Calculated properties

C3 Ge1 Si3 Sn1 [No. 1], As-for-C substitution (As_{C}) (site 6 of 6), substituted fraction x = 1/12 / rMS-RPBEl / electronic density of states near the Fermi level (within about 0.4 eV) 0.143 states/eV per atom
Al2 As3 In4 P3 [No. 146] / MS0 (remark: doubtful: it includes the strain energy of another functional's geometry) / formation energy from the elements -0.4 eV/atom
Bi1 Br1 Se1 [No. 156], 2D sheet, 2 monolayers / r2SCAN+D3(BJ) / cleaving energy 0.3 J/m2
Ba4 S12 Sn1 Te3 [No. 6] / HSEsol / computed VBM–CBM gap 1.6 eV
CsLaSnF6 [P321] / B3LYP (remark: doubtful: the k-points may have missed a band edge, or a crossing of bands) / computed VBM–CBM gap 6.2 eV
Cu1 Ga4 In1 O8 [No. 216], neutral missing O atom (v_{O}) (next to 1 Cu and 3 Ga), cell size N_atoms = 28 / r2SCAN+rVV10 / electronic density of states near the Fermi level (within about 0.4 eV) 0.137 states/eV per atom / total magnetization of the cell 0.000 Bohr magnetons / maximum local spin moment 0.000 Bohr magnetons
Zr2SSe2Te [Cm] / rVV10 / formation energy from the elements -1.3 eV/atom
Mo1 Sb4 V1 [No. 8], Re-for-Mo substitution (Re_{Mo}), substituted fraction x = 1/6 / DFT-HSE06 / substitutional energy 0.9 eV